First-principles data

crystal & space group & method & result \\
\hline
ordered Sn0.25Si0.75 & No. 59 & HSE06 & computed minimum direct band gap 0.993 eV \\
Ni2Cu & No. 164 & PBEsol+SOC & net magnetic moment μ 0.28 μB per atom \\